[HSE06+BSE] TiP2O6F2 (space group P-3m1), -0.75% biaxial strain in the (0001) plane: binding energy E_b of the lowest-energy direct exciton = 1.395 eV, first bright exciton energy E_X = 3.363 eV, BSE refractive index at 589 nm = 1.839
[PET-OMat-S (machine-learned potential)] Al6As5P (space group P-4m2): elastic constant C44 = 52.51 GPa, Voigt-Reuss-Hill Poisson ratio ν_VRH = 0.255, empirically estimated Vickers hardness = 6.167 GPa, longitudinal sound speed in the polycrystalline material = 6.041 km/s, transverse wave speed c_T in a polycrystalline solid = 3.464 km/s, Debye temperature derived from elastic moduli = 402.4 K
[GGA-PBEsol] PdPt (space group I4_1/amd): cell volume per atom = 15 Å³ per atom
[HSE06 hybrid DFT] Nb2Si2Ta (space group P4/mbm): incompressibility = 217 GPa
[HSE06 hybrid DFT] Ba2IrNiO6 (space group Fm-3m), under biaxial strain of +3% in the (001) plane: calculated band gap E_g = 1.6 eV
[GGA-PBEsol] AlMnNiRu (space group F-43m): formation energy from the elements = -0.3 eV atom⁻¹
[r2SCAN meta-GGA] AgNi5 (space group P4/mmm): frequency of the lowest Γ-point optical mode (negative values denote imaginary frequencies) = 85.52 1/cm
[HSE06 hybrid DFT] Cu3Au-type Pt3Sn (remark: without LO-TO splitting): highest Γ-point phonon frequency = 175 1/cm
[GGA-PBEsol] ordered Mg0.6Zn0.4S (space group R3m): calculated minimum direct band gap = 2.397 eV
[r2SCAN meta-GGA] AuRu (space group P-3m1): cell volume per atom = 16 Å³ per atom
[r2SCAN meta-GGA] HfRu3Zr2 (space group P4/mmm): lattice constant a = 3.250 Å, c = 9.752 Å, crystallographic density D_x = 10.71 g/cm³, ⟨d_NN⟩ = 2.811 Å, smallest first-neighbour distance of hafnium = 2.803 Å, maximum first-shell bond length around hafnium = 2.803 Å
[HSE12s] C2MoV (space group R3m): frequency of the lowest Γ-point optical mode (negative values denote imaginary frequencies) = 224.3 1/cm
[r2SCAN meta-GGA] SiGe4C (space group P3m1), at 3 GPa: relative change in volume ΔV/V_0 = -3.059 %
[WC] B4NbZr (space group Pmma), (2,2) superlattice: density of states N(E) averaged over approximately E_F ± 0.4 eV = 0.269 states/eV per atom
[BEEF-vdW] AuNiSrZn2 (space group Cmcm): formation energy from the elements = -0.4 eV atom⁻¹
[GGA-PBEsol] Fe5Ga (space group C2/m): calculated band gap E_g = 0.0 eV